1. CsH₂I [Pmmn]: DFT-r2SCAN (remark: doubtful) reciprocal of the direction-averaged inverse hole effective mass 2.437 m0
2. Pb₃HgSn₂Te₆ [Amm2]: DFT-PBEsol density of electronic states g(E) within roughly 0.4 eV on either side of the Fermi level 0.276 states/eV per atom
3. FeB-type HfSi, sheared by +1.12% between the [010] and [100] axes: DFT-r2SCAN mean nearest-neighbour (NN) spacing 2.568 Å, shortest Si nearest-neighbour distance 2.448 Å, d_max from Si to its first coordination shell 2.878 Å
4. RbNaZn₂As₂ [P3̄m1], in the RbNaZn₂P₂ lattice: evGW0@PBEsol calculated minimum direct band gap 1.248 eV
5. ZrSi₂Ge [I4/mmm]: MS-PBEl E_form -0.14 eV per atom
6. CaGeP₂ [I4̄2d]: DFT-r2SCAN lowest optical phonon frequency at Γ (imaginary shown as negative) 62.09 1/cm
7. Ba2LaTaSe6 [R-3]: vdW-DF2 calculated minimum direct band gap 0.908 eV
8. Ga₃Al₂N₃As₂ [R3m]: DFT-PBEsol E_form -0.35 eV per atom
9. Ti2Se3 [R-3c], -0.5% biaxial strain in the (0001) plane: DFT-r2SCAN V/N 20.6 A^3/atom
10. SiGe3S4Se4 [P1]: PET-OMat-S (machine-learned potential) vt (polycrystal) 1.844 km s⁻¹, Debye temperature from elastic constants 201.6 K
11. Pd₂NiSn₄ [R3̄m]: DFT-PBEsol (remark: without LO-TO splitting) top zone-centre optical mode 245 1/cm
12. CdTe, at a pressure of 3 GPa: TASK calculated electronic band gap 2.11 eV; vs experimental value: CdTe (F-43m) at ambient pressure: band gap = 1.45 eV (298 K)
13. Cu₃AgCl₄ [I4̄2m]: MACE-MPA-0+D3(BJ) (machine-learned potential) V/N 20.6 A^3/atom
14. Pb2HgSnSe4 [P2/m]: DFT-PBEsol density of electronic states g(E) within roughly 0.2 eV on either side of the Fermi level 0.158 states/eV per atom, arithmetic mean of the Voigt and Reuss shear moduli 18.67 GPa, VRH Young's modulus 50.49 GPa, isotropic Poisson ratio (VRH) 0.352, longitudinal acoustic velocity (polycrystalline average) 3.147 km s⁻¹, vt (polycrystal) 1.503 km s⁻¹
15. BaCF [C2/m], biaxially strained by +1.2% in the (001) plane: DFT-r2SCAN V/N 21.8 A^3/atom
16. LaZnCd [P63/mmc]: WC (remark: doubtful: it includes the strain energy of another functional's geometry) ΔE_mix vs. P6/mmm LaCd₂ and P6/mmm LaZn₂ 26.14 meV/atom
17. InGa₂AlN₂As₂ [Pm], at a pressure of 6 GPa: BEEF-vdW density of electronic states g(E) within roughly 0.2 eV on either side of the Fermi level 0.139 states/eV per atom
18. Ge₂SiN₄ [Fd3̄m], biaxially strained by +3% in the (111) plane: DFT-HSE06 calculated minimum direct band gap 2.548 eV
19. wolframite-type ScNbO4 [P2/c]: DFT-r2SCAN Debye temperature from elastic constants 559.5 K
20. InAg6Al [P4/mmm]: DFT-PBEsol V/N 17.0 A^3/atom
21. SrIr₂As₂ [I4/mmm]: DFT-PBEsol density of electronic states g(E) within roughly 0.2 eV on either side of the Fermi level 0.417 states/eV per atom, arithmetic mean of the Voigt and Reuss shear moduli 26.26 GPa, VRH Young's modulus 72.52 GPa, single-crystal elastic constant C11 206.6 GPa, single-crystal elastic constant C12 97.98 GPa, single-crystal elastic constant C13 64.21 GPa
22. Y₂ZnAl [Imm2]: DFT-HSE06 (remark: doubtful: it includes the strain energy of another functional's geometry) relative energy E_rel (reference: Fm3̄m structure) 98.68 meV/atom
23. AgSiF₆ [P1̄]: optB88-vdW density of electronic states g(E) within roughly 0.2 eV on either side of the Fermi level 0.671 states/eV per atom
24. CaMgAgY [F4̄3m], under uniaxial strain of +2.4% in the [110] direction: DFT-HSE06 calculated electronic band gap 0.00 eV
25. GaTaO₄ [F4̄3m]: DFT-r2SCAN density 3.490 g/cc, mean nearest-neighbour (NN) spacing 1.818 Å, a 8.429 Å, avg. NN distance at the Ta site (4 neighbors) 1.836 Å
26. YZr2Ni2 [I4/mmm], on the lattice of YTa2Ni2: r2SCAN+rVV10 density of electronic states g(E) within roughly 0.2 eV on either side of the Fermi level 1.140 states/eV per atom
27. Cd₄ZnSTe₄ [R3m], biaxially strained by -1% in the (112̄0) plane: r2SCAN0 V/N 31.1 A^3/atom
28. Ag₂Zn₂AlInSe₆ [P1]: HSE12s ΔE_mix vs. Cm AgZnInSe₃ and Cm AgZnAlSe₃ 1.488 meV/atom
29. BaCuAlSi₂ [I4̄m2]: DFT-PBEsol (remark: without LO-TO splitting) top zone-centre optical mode 358 1/cm
30. CdZn₂Te₃ [P31m]: PET-OMat-S (machine-learned potential) bulk elastic modulus 39 GPa
31. BaLaNaS₃ [Cmcm]: EV93 reciprocal of the direction-averaged inverse hole effective mass 1.636 m0
32. MgCd₂HgSSe₃ [Pm]: DFT (LDA) longitudinal acoustic velocity (polycrystalline average) 3.740 km s⁻¹, vt (polycrystal) 1.561 km s⁻¹, Debye temperature from elastic constants 177.9 K